DFT results

MgLaY in I4mm, Ca substituting for Mg, 1 in 9 / r2SCAN+SOC (remark: doubtful: it includes the strain energy of another functional's geometry) / substitution energy: 0.49 eV